First-principles data

* 4H-SiC (P63mc), B on C's site next to Cl on C's site, 4H polytype, charge -1, spin 1/2, on the hexagonal site of C and the quasi-cubic site of C, about C1 symmetry, nucleus: Cl with 3 Si at 2.20 to 2.45 Å, part of the defect, 2.45 Å from the atom with the most spin: HSE06 quadrupole coupling eQVzz/h of ³⁵Cl 17.4 MHz, field-gradient asymmetry η 0.89, net spin on the atom (in its Voronoi cell) 0.018 electrons, net s spin on the atom (in its PAW sphere) 0.004 electrons, net p spin on the atom (in its PAW sphere) 0.009 electrons, net d spin on the atom (in its PAW sphere) 0.001 electrons
* m-ZrO2, Cl–O defect pair (Cl_{O}–O_{i}), charge -2, spin 1/2, on the O site with 3 Zr at a mean 2.09 Å, about C1 symmetry, nucleus: Cl with 4 Zr at 2.46 to 2.79 Å and 6 O at 2.52 to 2.81 Å, part of the defect, 2.48 Å from the atom with the most spin: HSE06 quadrupole coupling eQVzz/h of ³⁵Cl 11.4 MHz, field-gradient asymmetry η 0.69, net spin on the atom (in its Voronoi cell) 0.015 electrons, net s spin on the atom (in its PAW sphere) -0.001 electrons, net p spin on the atom (in its PAW sphere) -0.005 electrons, net d spin on the atom (in its PAW sphere) 0.005 electrons